Calculated properties

Crystal	Symmetry	Case	Theory	Remark	Result	measured
ZrNi2	Fd-3m	-	PBEsol	-	density of states within about 0.4 eV of the Fermi level 1.052 states/eV per atom	-
Pd1 Pt1 Si2	Pmc21	-	r2SCAN	-	lattice constant a 3.533 Å; lattice constant b 6.046 Å; lattice constant c 5.600 Å; density 9.931 g/cm³; mean distance to the nearest neighbour 2.429 Å; shortest distance between two atoms 2.409 Å	-
MgCd3HgTe5	Imm2	(100) surface, 4.7 Å film	PBE	-	ionization energy 5.4 eV	-
HfTiN2	C2/m	(010) surface, 6.1 Å film	r2SCAN	-	calculated band gap 0.0 eV	-
Y5Pb3	P63/mcm	neutral H interstitial, 32-atom cell	r2SCAN	-	largest shift of a host atom 0.028 Å	-
Ag1 Ni3 Zn4	Cmmm	(010) surface, thickness t = 6.0 Å	PBEsol	-	work function 4.6 eV	-
lonsdaleite (C)	-	(0001) surface, H-capped slab of thickness 6.2 Å	PBE	-	ionization energy 3.5 eV	-
CaPd2As2	-	(100) film, about 9 Å thick (on the ordered crystal's own axes), with P for the outermost As	LDA	doubtful	density of states within about 0.2 eV of the Fermi level 0.479 states/eV per atom	-
C5 Hf1 Ta4	C2/m	(100) surface, thickness t = 9.1 Å	PBEsol	-	work function 4.5 eV	-
Mo1 Se4 W1	Cm	freestanding sheet, number of layers: 1	PBE0@PBE	-	electron affinity 3.0 eV	-
SnSSe	Cm	sheet, 2 layers	PBE+D3(BJ)	doubtful	electron affinity 5.2 eV	-
GaAlO3	-	Hg substituting for Ga in a sheet, 1 in 7	PBEsol	-	substitution energy 5.2 eV	-
S1 Se1 W1	P-3m1	freestanding sheet, layer count 3	PBE+D3(BJ)	-	mean distance to the nearest neighbour 2.453 Å; height between the outermost atoms 15.82 Å; mean spacing of the layers 6.308 Å	-
Nb1 O5 V1	Cm	(010) surface, thickness t = 5.5 Å	r2SCAN+D3(BJ)-ATM	-	calculated smallest direct gap 2.274 eV	-
YB2	-	(11-20) film, about 10 Å thick	PBEsol	-	lattice constant a 3.821 Å; lattice constant b 5.671 Å; mean distance to the nearest neighbour 2.047 Å; height between the outermost atoms 8.486 Å	-
Sc2AlGaSiO8	Cm	-	SevenNet-0 (machine-learned potential)	-	shear modulus (Hill average) 59.79 GPa; Young's modulus (Hill average) 158.5 GPa; highest zone-centre vibration of the computed cell 750.0 cm⁻¹; energy of mixing from Sc2Ga2SiO8 and Sc2Al2SiO8 in the C2/m structure 1.986 meV/atom; Poisson's ratio (Hill average) 0.325; longitudinal speed of sound in a polycrystal 7.514 km/s	-
Se2 Zr1	Pca21	-	SevenNet-l3i5 (machine-learned potential)	-	volume 24 Å³/atom	-
alpha-CsPbI3	Pm-3m	-	r2SCAN	-	hole mass (harmonic mean over directions) 0.155 m_e	-
As1 In3 P2	I-4m2	(100) surface, thickness t = 4.3 Å	PBE	-	electron affinity 3.6 eV	-
Pd1 Se2	Pa-3	cobalt replacing palladium, 1-in-8 replacement	PBE	-	lattice constant a 6.214 Å; mean distance from the doped site to its 6 nearest neighbours 2.439 Å; change in volume per atom -2.568 %	-
HfZr3NbC3N2	Imm2	-	r2SCAN	-	density 8.276 g/cm³; mean distance to the nearest neighbour 2.265 Å; lattice constant a 3.272 Å; lattice constant b 4.581 Å; lattice constant c 16.31 Å; mean distance from Hf to its 6 nearest neighbours 2.271 Å	-
Al5InP6	Cm	-	revPBE+D3(BJ)	doubtful: it includes the strain energy of another functional's geometry	energy of formation -0.5 eV/atom	-
Si1 Sn5	P-3m1	neutral vacancy on the tin sublattice (site 5 of 5), supercell of 36 atoms, under tin-rich conditions	PBEsol	doubtful	defect formation energy 1.3 eV	-
Fe3CoPdNi	Amm2	-	PBEsol	-	net moment 1.7 μB/atom	-
Co2 Pd1	I4/mmm	(110) surface, thickness t = 9.2 Å	PBEsol	-	surface energy 2.3 J/m2	-
Cd2ZnSTe2	Cm	(010) surface, 6.6 Å film	PBE	-	ionization energy 5.5 eV	-
K1 O3 Rb1 Sn2	R-3m	ε_biaxial = +1%, strain plane (0001) in the ordered-cell basis	PBE0@PBE	-	calculated widest gap near the Fermi level 2.608 eV; calculated gap between filled and empty levels 2.608 eV	-
wurtzite AlN	P63mc	(10-10) surface, thickness t = 8.1 Å	HSE06@PBE	-	calculated smallest direct gap 3.916 eV	bulk AlN (wurtzite, P63mc): band gap 6.2 eV (298 K)
CaCd2P2	P-3m1	(11-20) surface, 8.6 Å film	PET-OMAD-S+D3(BJ) (machine-learned potential)	-	surface energy 1.2 J/m2	-
Ge1 O4 Si1	I41md	(110) surface, thickness t = 8.6 Å	SCAN	-	ionization energy 8.9 eV	-
MgLu	P-6m2	(11-20) surface, 8.2 Å film	PBE	-	density of states within about 0.2 eV of the Fermi level 1.459 states/eV per atom	-
Al2 P1 Sb1	R3m	(11-20) surface, thickness t = 10.3 Å	PBEsol	-	mean distance to the nearest neighbour 2.425 Å; distance between the film's outermost nuclei 9.197 Å; shortest distance between two atoms 2.323 Å	-